First-principles data

When an In atom (bonded to 5 O; to 6 O without the defect; 2.15 Å from the defect) at an O vacancy (charge +2; the missing O was bonded to 3 In and 1 Ga; nearest metals In at 2.2 Å, Ga at 2.4 Å, In at 2.4 Å, In at 2.6 Å and Ga at 3.4 Å) in amorphous InGaZnO4 is calculated with HSE06 on r2SCAN geometries (remark: such values missed their lab check, which had only other elements; a learned potential made the glass), the quadrupole coupling constant C_Q of ¹¹⁵In is 248 MHz.